| crystal | space group | case | functional | remark | average change in bond distances from the unrelaxed bulk cut to the optimized geometry [%] | maximum internuclear distance across the wire [Å] |
|---|---|---|---|---|---|---|
| PdSi (palladium monosilicide) | Pnma | unsupported Ø 0.97 nm nanowire with [100] axial orientation, made, 28-atom Pd₁₄Si₁₄ repeat unit | r2SCAN | partly reconstructed from the ideal cut | -0.6 | 9.5 |
| Ti (titanium) | P6₃/mmc | unsupported Ø 0.59 nm nanowire with [101̄0] axial orientation, made, 8 atoms per unit cell | r2SCAN | partly reconstructed from the ideal cut; magnetic here, unlike the bulk, perhaps spuriously | -2.8 | 4.7 |